Relaxed structures from a DFT study of Hf(NEtMe)4 adsorbed on hydroxylated wurtzite ZnO(0001), with 5.6 bridging OH per nm²

They can include metastable forms and reference structures, such as a clean host or a free molecule. Learned potentials proposed many of the starting structures, and made any amorphous part.

A slab (C12H48HfN4O72Zn64), relaxed in r2SCAN+rVV10 with the first 72 atoms held:
201
Lattice="12.9027 0 0 -6.4513 11.174 0 0 0 36" pbc="T T F"
H -0.041 1.796 5
H 6.411 1.796 5
H -1.653 4.59 5
H 4.798 4.59 5
H -3.266 7.383 5
H 3.185 7.383 5
H -4.879 10.177 5
H 1.572 10.177 5
O -0.044 1.796 5.964
O 3.194 1.811 5.997
O 6.407 1.796 5.964
O 9.645 1.811 5.997
O -1.657 4.589 5.964
O 1.581 4.605 5.997
O 4.794 4.589 5.964
O 8.033 4.605 5.997
O -3.27 7.383 5.964
O -0.032 7.398 5.997
O 3.182 7.383 5.964
O 6.42 7.398 5.997
O -4.883 10.176 5.964
O -1.645 10.192 5.997
O 1.569 10.176 5.964
O 4.807 10.192 5.997
Zn 4.696 0.817 6.592
Zn 11.148 0.817 6.592
Zn 1.662 0.919 6.626
Zn 8.113 0.919 6.626
Zn 3.083 3.61 6.592
Zn 9.535 3.61 6.592
Zn 0.049 3.712 6.626
Zn 6.5 3.712 6.626
Zn 1.471 6.404 6.592
Zn 7.922 6.404 6.592
Zn -1.564 6.506 6.626
Zn 4.887 6.506 6.626
Zn -0.142 9.197 6.592
Zn 6.309 9.197 6.592
Zn -3.177 9.299 6.626
Zn 3.275 9.299 6.626
O 1.54 0.836 8.559
O 7.992 0.836 8.559
O 4.808 0.884 8.586
O 11.26 0.884 8.586
O -0.073 3.629 8.559
O 6.379 3.629 8.559
O 3.196 3.677 8.586
O 9.647 3.677 8.586
O -1.685 6.423 8.559
O 4.766 6.423 8.559
O 1.583 6.471 8.586
O 8.034 6.471 8.586
O -3.298 9.216 8.559
O 3.153 9.216 8.559
O -0.03 9.264 8.586
O 6.421 9.264 8.586
Zn 3.163 1.796 9.166
Zn 9.615 1.796 9.166
Zn 1.551 4.59 9.166
Zn 8.002 4.59 9.166
Zn -0.062 7.383 9.166
Zn 6.389 7.383 9.166
Zn -1.675 10.177 9.166
Zn 4.776 10.177 9.166
Zn -0.035 1.787 9.272
Zn 6.417 1.787 9.272
Zn -1.647 4.58 9.272
Zn 4.804 4.58 9.272
Zn -3.26 7.374 9.272
Zn 3.191 7.374 9.272
Zn -4.873 10.168 9.272
Zn 1.578 10.168 9.272
O 3.119 1.776 11.145
O 9.6 1.779 11.112
O 7.975 4.566 11.119
O -0.081 7.332 11.142
O 6.335 7.341 11.135
O -1.724 10.146 11.135
O 4.739 10.136 11.121
O -0.007 1.785 11.216
O 6.407 1.802 11.214
O -1.641 4.609 11.203
O 1.51 4.596 11.171
O 4.82 4.594 11.248
O -3.254 7.407 11.223
O -4.863 10.186 11.239
O 1.578 10.202 11.224
O 3.198 7.385 11.263
Zn 4.76 0.848 11.711
Zn 11.229 0.845 11.68
Zn 3.152 3.65 11.692
Zn 9.619 3.656 11.692
Zn 7.998 6.447 11.689
Zn -0.08 9.221 11.671
Zn 6.384 9.227 11.696
Zn 1.542 6.47 11.806
Zn 8.025 0.901 11.885
Zn -0.09 3.629 11.889
Zn 6.437 3.641 11.911
Zn -1.678 6.444 11.937
Zn 3.169 9.259 11.916
Zn 1.565 0.852 11.978
Zn 4.792 6.44 11.964
Zn -3.283 9.238 11.974
O 4.745 0.844 13.648
O 11.21 0.815 13.596
O 9.62 3.64 13.606
O 7.962 6.417 13.611
O -0.058 9.182 13.596
O 6.326 9.179 13.623
O 3.129 3.701 13.661
O 1.579 6.472 13.82
O 8.047 0.981 13.862
O -0.104 3.613 13.872
O 6.498 3.616 13.907
O -1.701 6.417 13.903
O 3.121 9.324 13.924
O 1.587 0.88 13.984
O 4.791 6.382 14.034
O -3.26 9.25 13.979
Zn 1.499 4.586 14.14
Zn 3.233 1.85 14.35
Zn 9.723 1.841 14.323
Zn 8.119 4.617 14.326
Zn -1.583 10.189 14.313
Zn 4.836 10.207 14.337
Zn 1.401 10.258 14.342
Zn 4.79 4.422 14.408
Zn -0.092 7.371 14.404
Zn 6.469 7.389 14.357
Zn -0.207 1.683 14.583
Zn 6.279 1.685 14.591
Zn -1.812 4.501 14.617
Zn -3.426 7.279 14.594
Zn 3.14 7.424 14.563
Zn -5.053 10.064 14.595
O -0.127 10.974 15.645
O 11.072 2.567 15.684
O 4.623 2.716 15.671
O 9.43 5.403 15.711
O 7.818 8.176 15.711
O 6.221 10.946 15.691
H 1.702 4.292 16.101
H -0.135 9.013 16.11
O 0.075 8.074 16.208
H -0.473 4.923 16.416
H 2.895 10.294 16.386
O 3.009 7.746 16.485
H 0.244 10.753 16.544
H 10.982 2.491 16.639
H 4.546 2.702 16.629
H 6.116 10.863 16.643
H 9.349 5.36 16.668
H 7.756 8.116 16.668
H 3.012 5.327 16.774
H 8.708 0.674 16.944
H 3.84 7.954 16.92
C 2.071 4.834 17.035
C 2.559 10.835 17.285
C -0.214 5.202 17.478
N 1.108 5.755 17.51
H 10.99 0.428 17.74
H 2.301 3.989 17.707
H -0.929 5.974 17.768
H -1.608 8.866 17.868
N 1.419 10.132 17.854
H 0.115 3.089 17.956
Hf 1.345 7.898 17.952
C 3.765 10.989 18.215
C -0.433 3.955 18.337
H 6.947 0.78 18.45
H -1.496 3.695 18.372
H 4.022 6.209 18.449
H 4.181 10.01 18.467
H -2.369 7.562 18.796
C -1.63 8.386 18.849
C 0.786 10.971 18.866
H 9.94 0.306 19.149
N -0.32 7.899 19.213
H -0.111 10.485 19.249
H -0.103 4.147 19.36
N 2.847 7.635 19.405
C 3.848 6.59 19.461
H -2.036 9.118 19.562
H 7.877 0.012 19.736
H 4.812 7.005 19.807
H 2.532 4.969 20.003
H 4.245 4.643 20.352
C 3.466 5.411 20.358
H -1.096 6.345 20.395
C -0.352 7.163 20.465
H 2.122 9.257 20.515
H 0.621 6.684 20.606
C 2.862 8.459 20.595
H 3.846 8.931 20.753
H 3.321 5.727 21.392
H 2.627 7.896 21.511
C -0.676 8.007 21.698
H -1.688 8.415 21.66
H 0.023 8.841 21.783
H -0.6 7.402 22.604

The free adsorbate (C12H32HfN4), relaxed in r2SCAN+rVV10:
49
C12H32HfN4
Hf 0.083 -0.179 -0.258
C 1.748 -2.524 2.768
C 1.886 -1.122 2.179
N 1.616 -1.048 0.756
C 2.638 -1.662 -0.07
H 0.742 -2.912 2.593
H 2.46 -3.219 2.322
H 1.93 -2.509 3.845
H 2.899 -0.741 2.387
H 1.193 -0.448 2.694
H 2.424 -1.488 -1.133
H 3.632 -1.237 0.13
H 2.708 -2.75 0.064
C -0.709 3.114 2.158
C -1.4 2.323 1.049
N -1.052 0.916 1.025
C -1.643 0.148 2.106
H 0.376 3.036 2.057
H -0.984 2.744 3.147
H -0.986 4.17 2.111
H -2.492 2.435 1.153
H -1.132 2.755 0.081
H -1.269 0.437 3.097
H -1.417 -0.92 1.984
H -2.739 0.243 2.122
C 1.849 3.33 -1.408
C 2.025 1.814 -1.448
N 0.797 1.073 -1.697
C 0.285 1.248 -3.04
H 1.131 3.612 -0.635
H 1.489 3.717 -2.363
H 2.8 3.821 -1.19
H 2.778 1.559 -2.214
H 2.44 1.483 -0.486
H -0.555 0.572 -3.215
H 1.053 1.023 -3.796
H -0.071 2.269 -3.232
C -3.578 -1.776 -0.909
C -2.38 -1.192 -1.653
N -1.085 -1.602 -1.135
C -0.801 -3.009 -1.324
H -4.513 -1.389 -1.322
H -3.532 -1.511 0.149
H -3.607 -2.863 -0.989
H -2.443 -0.095 -1.602
H -2.454 -1.451 -2.722
H -0.899 -3.299 -2.381
H -1.463 -3.664 -0.743
H 0.222 -3.232 -1.012
